Within r²SCAN, LuYB4 (P6/mmm) is found to have a mean atomic volume of 11.6 Å³/atom. Within r²SCAN, AsCr2GdGe (#107) is found to have a magnetic moment per atom of 1.39 μB/atom. half-Heusler AsMnNi was studied in r²SCAN, where its formation energy equals -0.41 eV per atom. Within r²SCAN, Mg2Ni3Bi (P-3m1) is found to have a formation energy of -0.01 eV per atom. AsLiMn2O6 (#146) was studied in r²SCAN, where its formation energy equals -1.89 eV per atom. Fe2Co2Si (iron cobalt silicide) (#166) was studied in r²SCAN, where its magnetic moment per atom equals 1.66 μB/atom. Within r²SCAN, AlBa2O6Sb (#225) is found to have a mean atomic volume of 12.7 Å³/atom. Within r²SCAN, dysprosia (#164) (remark: 4f moments left out) is found to have a magnetic moment per atom of 0.00 μB/atom. Within r²SCAN, NaTiTaO5 (sodium titanium tantalum oxide) (#11) is found to have a magnetic moment per atom of 0.00 μB/atom. Within r²SCAN, Cu2HfO4 (copper hafnium oxide) (#88) is found to have a volumetric mass density of 8.72 g cm⁻³, an energy relative to competing phases of 42 meV per atom and a cohesive energy of 5.66 eV per atom. When TlOF (cubic, I213) is measured, the density is 9.9 g/cm³. Within HSE, TlOF (Pmn21) is found to have a calculated E_g (direct) of 0.96 eV, a volumetric mass density of 8.69 g cm⁻³ and an energy relative to competing phases of 55 meV per atom. Within r²SCAN, Y2ScP3 (yttrium scandium phosphide) (#164) is found to have a magnetic moment per atom of 0.00 μB/atom. Within DD-r2SCANH with spin-orbit coupling, CsLiCd3O4 (cesium lithium cadmium oxide) (#12) is found to have a lowest direct band-to-band transition energy minus band gap in DD-r2SCANH of 0.00 eV. Measurements on Mn2P2O7 (C2/m) find a density of 3.71 g/cm³ (monoclinic, 298 K). thortveitite-type manganese(II) pyrophosphate (#12) was studied in r²SCAN, where its volumetric mass density equals 3.74 g cm⁻³ and its cohesive energy equals 5.35 eV per atom. Cs2RbLiSn4 intermetallic (#63) was studied in r²SCAN, where its mean atomic volume equals 45.5 Å³/atom. AgCu3Cl4 (I-42m) was studied in HSEsol, where its formation energy equals -0.63 eV per atom. Within r²SCAN, YMn6GaGe5 (P-6m2) is found to have a volumetric mass density of 7.10 g cm⁻³, an energy relative to competing phases of 42 meV per atom, a cohesive energy of 3.81 eV per atom and an electronic density of states at the Fermi level N(E_F) of 0.55 per eV per atom. BrRe3SSe3 (#2) was studied in r2SCAN+rVV10, where its volumetric mass density equals 8.12 g cm⁻³ and its cohesive energy equals 5.10 eV per atom. Within r2SCAN+U, BaFeO3 (barium iron oxide) (#160) is found to have an energy relative to competing phases of -49 meV per atom. I5La4P (#59) was studied in r2SCAN+rVV10, where its volumetric mass density equals 5.49 g cm⁻³, its energy relative to competing phases equals -10 meV per atom, its cohesive energy equals 4.48 eV per atom and its electronic density of states at the Fermi level N(E_F) equals 0.27 per eV per atom. A-site-ordered perovskite Cu3Fe4O12Y was studied in r²SCAN, where its calculated energy gap equals 0.00 eV. TiVB (titanium vanadium boride) (#189) was studied in r²SCAN, where its bulk modulus B_0 equals 206 GPa. Experiment gives Li2Se (fluorite, Fm-3m) a density of 2.83 g/cm³ (X-ray). Within r2SCAN+D4, lithium selenide (#194) is found to have a volumetric mass density of 2.87 g cm⁻³ and an energy relative to competing phases of 158 meV per atom. Within G0W0 with the Bethe-Salpeter equation (from r2SCAN), lithium beryllium phosphate (#33) is found to have a calculated E_g^opt (G0W0+BSE) of 8.96 eV, a lowest direct exciton energy (G0W0+BSE) of 9.04 eV and a calculated exciton binding energy included in the optical gap of 1.22 eV. Pd2BeAl intermetallic (#123) was studied in r²SCAN, where its formation energy equals -0.70 eV per atom. CK4O5 (#11) was studied in GGA-PBEsol, where its volumetric mass density equals 2.20 g cm⁻³. Within r²SCAN, Co2GaAl4 intermetallic (#63) is found to have a formation energy of -0.35 eV per atom. Ba2MnTaO6 (barium manganese tantalum oxide) (#139) was studied in GGA-PBE, where its magnetic moment per atom equals 0.00 μB/atom. LiCoPdF6 (P42nm) was studied in a study of an altermagnet's splitting in HSE06 (with r2SCAN's k-mesh correction) (remark: from a coarse k-mesh), where its average altermagnetic spin splitting (HSE06) equals 0.045 eV. Within GGA-PBE, Ti2OS (P63/mmc) is found to have a mean atomic volume of 12.4 Å³/atom. RhZn3 intermetallic (#139) (non-spin-polarized) was studied in r²SCAN, where its bulk modulus B_0 equals 150 GPa. Na2NiAs2 (sodium nickel arsenide) (#63) was studied in r²SCAN, where its formation energy equals -0.46 eV per atom.